Simulation summary

compound; case; method; remark; core-level Zr 3d5/2 binding energy (from the vacuum level of the adsorbate-free surface, calibrated to one measured line) [eV]
clean monoclinic ZrO2(-111) surface; "surface Zr atom (bonded to 6 O, and to Br of the adsorbate; 1.1 Å below the adsorbate-free surface's top heavy atom) beside intact adsorbed HBr, surface coverage 0.75 nm⁻²"; PBEsol ΔSCF on r2SCAN+rVV10 geometries; "its lab check passed, but had no case like this; its calibration, in a metal, may not carry over; at best metastable, as a reacted form is lower; less sure for a transition metal in a compound"; 186.60
Si(100)-(2×1), with one F on each dimer atom; Zr atom (bonded to 3 N and 5 C, and to F of the surface) of intact adsorbed ZrCp(NMe2)3, coverage 0.85 per nm²; r2SCAN ΔSCF on r2SCAN+rVV10 geometries; "its lab check passed, but had no case like this; its calibration, in a metal, may not carry over; at best metastable, as a reacted form is lower; less sure for a transition metal in a compound"; 186.79